Calculated properties

HSE06 predicts that a vanadium-for-tin substitution in stannite SnHgCu₂Te₄ (1 out of 4) (remark: doubtful: it includes the strain energy of another functional's geometry) has an energy of substitution of -0.1 eV.
HSE06 predicts that a neutral tin-on-rhodium antisite defect in intermetallic Rh₃Sn (space group P6₃/mmc) (24 atoms per supercell) has a DOS within ~0.4 eV of EF of 0.501 states/eV per atom.
HSE06 gives a gallium-for-germanium substitution (4-fold site) in Sr₂MgRh₄Ge₃ (strontium magnesium rhodium germanide) (space group C222) (1 out of 9) an energy of substitution of 0.0 eV.
HSE06 gives Mg substituting for Al (site 1 of 2) in Ga3Al2N4P (space group Cm) (1 in 6) a computed gap between the highest occupied and lowest unoccupied levels of 0.000 eV.
r2SCAN gives a neutral sulfur-on-selenium antisite defect in ordered LuSe₀.₇₅S₀.₂₅ (space group Pm-3m) (32 atoms per supercell) a mean radial shift ⟨Δr⟩ of the defect's first neighbours (negative if inward) of -0.153 angstrom and a maximum host-atom displacement of 0.166 angstrom.
TPSS gives a tungsten-for-nickel substitution in A15 NiV₃ (1 out of 8) (remark: doubtful: it includes the strain energy of another functional's geometry) an energy of substitution of 0.7 eV.
r2SCAN+D3(BJ)-ATM predicts that Sr substituting for La in Na2LaBiTe4 (space group P2/m) (1 in 4) has a computed largest Eg near the Fermi energy of 1.669 eV and a computed gap between the highest occupied and lowest unoccupied levels of 0.000 eV.
r2SCAN gives a neutral sulfur-on-selenium antisite defect (site 3 of 3) in ordered Cd₀.₇₅Zn₀.₂₅S₀.₂₅Se₀.₇₅ (space group Pm) (32-atom host supercell, chemical potentials taken from the elemental phases) a formation enthalpy of -0.2 eV.
BEEF-vdW predicts that CaZrV₂O₈ (calcium zirconium vanadium oxide) (space group I-4m2) has a G_VRH of 50.22 GPa, an isotropic Young's modulus in the Voigt–Reuss–Hill (VRH) scheme of 132.9 GPa, an elastic tensor component C11 of 220.9 GPa, an elastic tensor component C12 of 46.63 GPa, an elastic tensor component C13 of 79.11 GPa and an elastic tensor component C33 of 302.9 GPa.
PET-MAD-S 1.6 (machine-learned potential) predicts that a neutral Ca vacancy in Ca2Ir3AuGe4 (space group P-4m2) (40-atom cell, from the pure elements) has a formation enthalpy of 3.6 eV.
r2SCAN+D3(BJ)-ATM predicts that a neutral antimony-on-indium antisite defect (site 5 of 5) in Ga₂In₅As₃Sb₄ (space group Cm) (42-atom host supercell, chemical potentials taken from the elemental phases) has a formation enthalpy of 1.6 eV.
PBEsol predicts that neutral interstitial oxygen in Ba₃Ti₂SnO₉ (barium titanium tin oxide) (space group Cmm2) (30-atom host supercell, chemical potentials taken from the elemental phases) has a formation enthalpy of 1.5 eV.
BLYP gives YPd₄Sb₂ (yttrium palladium antimonide) (space group P4₂/mnm) a DOS within ~0.4 eV of EF of 0.508 states/eV per atom.
r2SCAN gives an aluminum-for-platinum substitution in Ca₂PtSi (calcium platinum silicide) (space group R3m) (1 out of 7) a unit-cell parameter a of 4.180 angstrom, a c-axis lattice parameter of 22.80 angstrom, an average bond length at the dopant site (3 nearest neighbors) of 2.444 angstrom and a lattice volume change on a per-atom basis of 0.175 %.
PBEsol gives a neutral oxygen vacancy in Sc₃NbO (scandium niobium oxide) (space group Pm-3m) (40 atoms per supercell) a DOS within ~0.4 eV of EF of 1.047 states/eV per atom.
vdW-DF3-opt1 gives ordered Sn₀.₂₅Ge₀.₅Si₀.₂₅C (space group I-4) (remark: doubtful: it includes the strain energy of another functional's geometry) an energy relative to the composition-weighted average of SnGe₆Si and SnC₆Si in their I-4 forms of -144.8 meV per atom.
r2SCAN gives Sc5Ti3N8 (space group R-3m) a formation energy from the elements of -2.1 eV per atom.
GW (G₀W₀@r2SCAN) gives CsRbPtC₂ (cesium rubidium platinum carbide) (space group P3m1) a computed bandgap energy of 1.9 eV.
HSE06 gives a neutral phosphorus-on-indium antisite defect (next to 4 Sb) in ordered In₀.₅Ga₀.₅P₀.₂₅Sb₀.₇₅ (space group P3m1) (32 atoms per supercell) a computed gap between the highest occupied and lowest unoccupied levels of 0.000 eV.
PBEsol gives a (001) thin film of intermetallic CoPt (around 7 angstroms thick, outermost platinum swapped out for nickel) a DOS within ~0.2 eV of EF of 1.667 states/eV per atom, a spin polarization near the Fermi level of -77.96 % and a largest on-site spin moment of 1.764 Bohr magnetons.
r2SCAN predicts that a neutral Se vacancy (site 2 of 2) in Zn2SeTe (space group Pmm2) (24-atom cell) has a computed largest Eg near the Fermi energy of 1.282 eV and a computed gap between the highest occupied and lowest unoccupied levels of 1.282 eV. Experiment gives undoped ZnSe0.5Te0.5 (alloy, F-43m) a band gap of 2.12 eV.
HSE06 predicts that a (110) thin film of intermetallic Ru₃Ir₂NiAl₂ (thickness ≈ 8 Å, indices referred to the ordered cell) has a computed bandgap energy of 0.0 eV.
HSE06+D3(BJ) predicts that a chlorine-for-selenium substitution (site 2 of 3) in Pt₂ZrS₃Se₃ (space group P3m1) (1 out of 12) has a computed largest Eg near the Fermi energy of 0.713 eV and a computed gap between the highest occupied and lowest unoccupied levels of 0.000 eV.
PBEsol+DMFT gives the Mn₂BaPAs(100) surface (space group I4mm) (5.7 Å thick) a largest long-lived d-shell local moment in the paramagnetic state of 3.176 Bohr magnetons and a maximum equal-time d-shell moment of 3.384 Bohr magnetons.